DFT-r2SCAN run on Cs3Ag2Cl3IBr [I-4m2] finished: heat of formation = -1.50 eV/atom
PET-OMat-S (machine-learned potential) run on Ga4AlP5 [R3m] finished: heat of formation = -0.46 eV/atom
DFT-r2SCAN run on Ba3P2S8 [P-3m1] finished: heat of formation = -1.51 eV/atom
mBEEF run on CuPd5AuSn [Amm2] (remark: doubtful: it includes the strain energy of another functional's geometry) finished: heat of formation = -0.32 eV/atom
DFT-PBEsol run on Mg5In [Amm2] finished: heat of formation = -0.05 eV/atom
DFT-PBEsol run on MgNiN [P4/mmm] finished: heat of formation = -0.42 eV/atom
OFR2 run on Sc7Ga5Ge6O30 [P1] (remark: doubtful: it includes the strain energy of another functional's geometry) finished: heat of formation = -2.46 eV/atom
DFT (LDA) run on Ca4S3 [R-3m] (remark: doubtful: it includes the strain energy of another functional's geometry) finished: heat of formation = -1.97 eV/atom
MACE-MPA-0 (machine-learned potential) run on BaSr2Ag3O6 [C2/m] finished: heat of formation = -1.57 eV/atom
r2SCAN+D3(BJ) run on Ni5AlSe2 [I4/mmm], sheet, 1 layer finished: heat of formation = -0.37 eV/atom
PET-OMAD-S (machine-learned potential) run on Y4SeS2 [R-3m] finished: heat of formation = -1.77 eV/atom
r2SCAN+rVV10 run on YScIr6B [F-43m] (remark: doubtful: it includes the strain energy of another functional's geometry) finished: heat of formation = -0.76 eV/atom
DFT-r2SCAN run on rocksalt chromium(III) nitride (remark: not the ground state) finished: heat of formation = -0.74 eV/atom [experimental value: formation enthalpy -123 kJ/mol, or -0.637 eV/atom (298 K)]
DFT-HSE06 run on Sc2Nb2Fe2Si3Ge [Cm] (remark: doubtful: it includes the strain energy of another functional's geometry) finished: heat of formation = -0.37 eV/atom
r2SCAN+rVV10 run on alpha-NiMoO4 [C2/m] finished: heat of formation = -1.86 eV/atom [experimental value: formation enthalpy -251.3 kcal/mol (298 K)]
vdW-DF3-opt2 run on YSc2Pd3 [P4/mmm] (remark: doubtful: it includes the strain energy of another functional's geometry) finished: heat of formation = -0.91 eV/atom
MACE-MPA-0 (machine-learned potential) run on V2CoNi2Si4 [P3m1] finished: heat of formation = -0.19 eV/atom
DFT-r2SCAN run on Cd2ZnSe3 [Imm2] finished: heat of formation = -0.78 eV/atom
r2SCAN+SOC run on ZrSnS4 [Cm] (remark: doubtful: it includes the strain energy of another functional's geometry) finished: heat of formation = -1.10 eV/atom
DFT-r2SCAN run on Lu4AlGa3C4 [Cm] finished: heat of formation = -0.55 eV/atom
DFT-HSE06 run on Mg4IrPtIn2 [P-6m2] (remark: doubtful: it includes the strain energy of another functional's geometry) finished: heat of formation = -0.52 eV/atom
DFT-PBEsol run on Mg6AuGa [I4/mmm] finished: heat of formation = -0.18 eV/atom
SG4 run on Rh5AgIn4 [P4/mmm] (remark: doubtful: it includes the strain energy of another functional's geometry) finished: heat of formation = -0.30 eV/atom
optPBE-vdW run on Au6InSn3 [Cmc21] (remark: doubtful: it includes the strain energy of another functional's geometry) finished: heat of formation = -0.05 eV/atom